SrSb$_2$O$_4$ [C2/m, No. 12] by r2SCAN+D3(BJ) → volume 18 Å^3/atom
La$_3$As$_2$O [Immm, No. 71] by DFT (r2SCAN) → formation energy from the elements -2.1 eV/atom
BaGa2Sb [P4mm] by HISS → lowest ω$_{opt}$(Γ) (< 0 if imaginary) 68.25 cm-1
Cd2SnSiN4 [I-4] by DFT (PBEsol) → hole effective mass (harmonic mean over directions) 0.988 m₀, Voigt–Reuss–Hill shear modulus 65.19 GPa, aggregate Young's modulus Y (VRH) 171.6 GPa, elastic stiffness constant C$_{11}$ 220.5 GPa, elastic stiffness constant C$_{12}$ 122.1 GPa